Simulation summary

Compound; Symmetry; experimental value; Theory; Bulk modulus B [GPa]
RhBiTe; Pmn2_1, #31; -; r²SCAN; 99
Y5GeSe4; I4/m; -; r²SCAN; 79
C8H18N10S2; P-1; -; r2SCAN+rVV10; 17
Zr3Al3C5; P63/mmc; bulk modulus = 202 GPa (ceramic); r²SCAN; 206